Calculated properties

HISS gives substitutional Cl at the O site in a-InGaZnO with In:Ga:Zn = 3:2:1 (O site originally coordinated by Ga (1.84 Å) and two In (2.08 and 2.11 Å)) (remark: a learned potential made the glass; not checked against measurements; one site in one model; a lower form exists; it settled at another place or with other bonds; includes a lasting rearrangement of the glass) a Fermi level, counted upwards from the conduction band minimum, at which the ion takes two electrons and parts into a neutral O vacancy and a distant ion (charge +1) of 0.67 eV.